DFT results

r²SCAN+U run on As1 Li1 Mn1 O4 (space group Pnma), (101) face (remark: may be polar) finished: E_surf = 1.28 J/m^2
OFR2 run on Ag3 Sb1 (space group Pmmn) finished: magnetic moment = 0.00 μB/atom
r2SCAN meta-GGA run on LiZnGe (space group Imm2) finished: magnetic moment = 0.00 μB/atom
r2SCAN meta-GGA run on TiFe6Ga6 (space group Immm) finished: magnetic moment = 1.06 μB/atom
r²SCAN+rVV10 run on Ag1 As2 In3 Te2 (space group P-4m2), (001) face finished: ionization potential (IP) = 5.53 eV
r²SCAN+rVV10 run on sulvanite-type Cu3VTe4 (space group P-43m) finished: lattice thermal conductivity along the a axis at 300 K from the Boltzmann transport equation with r2SCAN = 6.79 W/(m·K), b-axis lattice thermal conductivity at 300 K from the Boltzmann transport equation with r2SCAN = 6.79 W/(m·K), r2SCAN BTE lattice thermal conductivity along c at 300 K = 6.79 W/(m·K), phonon mean free path at 50% cumulative lattice thermal conductivity at 300 K (BTE, r2SCAN) = 109.7 nm, isotopically pure average lattice thermal conductivity at 300 K (r2SCAN, BTE) = 6.94 W/(m·K), four-phonon scattering fraction for heat-carrying modes at 300 K from the Boltzmann transport equation with r2SCAN = 11.9 %
phonons at Γ and the response to a field (r²SCAN) run on B1 Cu2 Ga1 Se4 (space group I-4) finished: total (electronic + ionic) dielectric constant passed to AMSET = 10.9, effective polar optical phonon energy ħω_po = 31 meV
r2SCAN meta-GGA run on Ag1 Mg4 Zn1 (space group I422), (310) face finished: E_surf = 0.91 J/m^2